Simulation summary

clean (100)-oriented TiN surface, reaction HexSH → SH* + C6H13* (HexSH = hexanethiol), 1.16 nm² cell; r2SCAN+rVV10 (remark: crowded by its periodic images); net Bader charge of the reacting Ti atom at the TS 1.90 e; net Bader charge of the reacting C atom at the TS -0.04 e; net Bader charge of the reacting S atom at the TS -0.43 e